Formula  Space group  Case  Method  Mean transverse strain [%]
tetragonal Al₃NAs₂  I-4m2  -1.5% uniaxial strain along [110]  r2SCAN  0.517
rhombohedral SnCa₃Sr₃S₈  R-3m  -1.5% uniaxial strain along [11-20]  r2SCAN  0.379
GaBP2  P-4m2  -1% uniaxial strain along [001]  r2SCAN  0.257
Cu5Si  P-62m  -1% uniaxial strain along [11-20]  r2SCAN  0.379
1T-hafnium disulfide  -  +2% uniaxial strain along [1-100]  r²SCAN+D3(BJ)  -0.347
tetragonal FeSr₂O₂F₂  I4/mmm  -3.6% uniaxial strain along [110]  r2SCAN  0.876
tetragonal tantalum phosphide  I4₁md  -2.4% uniaxial strain along [001]  r2SCAN  0.630
YPtAuAg  I-4m2  +0.5% uniaxial strain along [001]  r2SCAN  -0.262
tetragonal cadmium diarsenide  I4₁22  -0.8% uniaxial strain along [110]  r2SCAN  0.147
hexagonal GaInZn₄O₇  P6₃/mmc  +2% uniaxial strain along [1-100]  r2SCAN  -0.693
tetragonal In₂AuSrGe  I4mm  +1% uniaxial strain along [110]  r2SCAN  -0.258
tetragonal ordered Ba₀.₇₅Ca₀.₂₅Se  P4/mmm  -3% uniaxial strain along [110]  r2SCAN  0.437
tetragonal ordered Ir₃Si₀.₅Ge₀.₅  I-42m  +2.25% uniaxial strain along [001]  r2SCAN  -0.693
rhombohedral GaCdPdBa  R3m  +1% uniaxial strain along [0001]  r2SCAN  -0.283
rhombohedral GST124  R3m  +3% uniaxial strain along [11-20]  rVV10  -0.847
tetragonal CdBeSi₂As₄  I-4  -1.5% uniaxial strain along [001]  HSE06  0.488
Al4NSb3  I-42m  +1.5% uniaxial strain along [110]  r2SCAN  -0.410
trigonal Al₂GaN₃  P-3m1  +2% uniaxial strain along [11-20]  r2SCAN  -0.331
tetragonal Cr₂LaSi₂C  P4/mmm  -0.5% uniaxial strain along [001]  r2SCAN  0.078
3R β-CuCNS  R3m  -1% uniaxial strain along [11-20]  r2SCAN  0.302
tetragonal AlInCu₂S₄  I-42m  -3% uniaxial strain along [001]  HSE06  1.088
trigonal ZnMg₅Te₆  P-31m  -2% uniaxial strain along [0001]  HSE06  0.493
BaB2GeO6  R-3  +1.5% uniaxial strain along [0001]  r2SCAN  -0.351
w-boron nitride  P6₃mc  -2.4% uniaxial strain along [1-100]  r2SCAN  0.237
wurtzite gallium nitride  -  -2.4% uniaxial strain along [1-100]  r2SCAN  0.605
B2NP  P-4m2  +2% uniaxial strain along [001]  r2SCAN  -0.369
tetragonal AlAgZr₂  P4/mmm  +0.5% uniaxial strain along [110]  r2SCAN  -0.163
hcp aluminum  -  +0.8% uniaxial strain along [0001]  r2SCAN  -0.076
trigonal LuLa₃O₆  P3m1  +2.4% uniaxial strain along [0001]  r2SCAN  -0.580
tetragonal Ru₂TbB₂  I4/mmm  -1% uniaxial strain along [110]  PBEsol  0.097
GdIr2Ga2  I4/mmm  -1% uniaxial strain along [001]  PBEsol  0.361
tetragonal TlRbCs₂Cl₄  I4/mmm  +2% uniaxial strain along [001]  HSE06  -0.291